Ge2Bi2Te5 (R3m, no. 160), point defect Cd_Bi (site 2 of 2), 1 of 8 replaced | rVV10 | calculated largest E_g near the Fermi energy: 0.379 eV | calculated HOMO-LUMO gap: 0.000 eV
Sc2GaAl2N5 (R-3m, no. 166), point defect C_N (next to 3 Ga and 3 Sc), C doping level: 5% | r²SCAN | lattice parameter a: 3.036 Å | length of lattice vector c: 36.83 Å | ⟨d_NN⟩ (dopant site, 6-fold coordination): 2.159 Å | ΔV_atom/V_atom: 0.710 %